Pr₂Cu₇Al₃(100) slab (P2/m, no. 10) by DFT-r2SCAN → vacuum work function 3.8 eV
Nd3Rh3Si (Cmcm), (011) surface by DFT-r2SCAN → vacuum work function 2.7 eV
Zr6CN2 (P-31m), (2-1-11) surface by DFT-r2SCAN → vacuum work function 3.4 eV
HoWC₂(102) slab (Pnma, no. 62) by DFT-r2SCAN → vacuum work function 3.4 eV
CaCu₃Ga₂(213̄2) slab (P6/mmm, no. 191) by DFT-r2SCAN → vacuum work function 3.8 eV
A15 V3As (Pm-3n), (211) surface by DFT-r2SCAN → vacuum work function 3.9 eV
Sc₂GaS(111) slab (Cmcm, no. 63) by r2SCAN+rVV10 → vacuum work function 3.7 eV
YCu₄Si₂(210) slab (P4₂/mnm, no. 136) by DFT-r2SCAN → vacuum work function 3.6 eV
α-WB (I41/amd), (112) surface by DFT-PBEsol → vacuum work function 4.9 eV
CuS₂Br₆(011) slab (P1̄, no. 2) by r2SCAN+rVV10 → vacuum work function 5.4 eV
Mn(100) slab (Im3̄m, no. 229) by DFT-r2SCAN → vacuum work function 3.5 eV [measured: Mn (I-43m): work function = 3.76 eV (photoelectric)]
NiZn₄(231) slab (I4/m, no. 87), spin-restricted by DFT-r2SCAN → vacuum work function 4.5 eV
η2-CuAl(511̄) slab by DFT-r2SCAN → vacuum work function 4.7 eV
Ag2HfIn (Fm-3m), (331) surface by DFT-r2SCAN → vacuum work function 4.5 eV
NdAg8Zn4 (I4/mmm), (112) surface by DFT-r2SCAN → vacuum work function 3.9 eV
SmSbTe(001) slab (P4/nmm, no. 129) by DFT-r2SCAN → vacuum work function 5.5 eV
Zr₅Ge₄(110) slab (P4₁2₁2, no. 92) by DFT-r2SCAN → vacuum work function 4.2 eV
Fe₅Co₂(101̄7) slab (R3̄m, no. 166) by DFT-r2SCAN → vacuum work function 4.9 eV
Th₃In(111) slab (Pm3̄m, no. 221) by r2SCAN+rVV10 → vacuum work function 3.6 eV
TaMn₂Pd₉(116) slab (I4/mmm, no. 139) by DFT-r2SCAN → vacuum work function 4.8 eV
ThMg(103) slab (P4/nmm, no. 129) by DFT-PBEsol → vacuum work function 3.6 eV
cementite (Fe3C) (Pnma), (201) surface by DFT-r2SCAN → vacuum work function 4.4 eV
CaRhAs2 (Cmcm), (001) surface by r2SCAN+rVV10 → vacuum work function 4.1 eV
Ti₂NbSb(103) slab (P4/mmm, no. 123) by DFT-PBEsol → vacuum work function 4.3 eV